Computed values

When the extrinsic Frank partial in BAs (space group No. 216) (Burgers vector 1/3⟨111⟩, line along ⟨110⟩, fault plane (111), core structure: 5/7 ring, with every atom fourfold, dipole array with cores 17 Å apart) is calculated with r²SCAN (remark: not checked against measurements; the cell has little or no gap, so it may not be converged), the shortest B-As bond length at the B core is 1.96 Å, the largest B–As bond distance at the B core is 2.30 Å, the minimum B-B bond length at the B core is 1.88 Å and the maximum B–B bond length at the B core is 1.89 Å.